VHfSi$_{2}$O$_{7}$ [C2, no. 5]
functional: HSE06
enthalpy of formation: -3.0 eV atom⁻¹

GaInPAs [P3m1, no. 156]
functional: PBEsol
cell volume per atom: 24 Å3/atom

MgZn$_{2}$Te$_{3}$ (magnesium zinc telluride) [P3m1, no. 156], fixed MgCd$_{2}$Te$_{3}$ cell
functional: mBJ
calculated minimum direct energy gap: 1.964 eV

Y2Rh3Cu [R-3m]
functional: LDA
enthalpy of formation: -0.7 eV atom⁻¹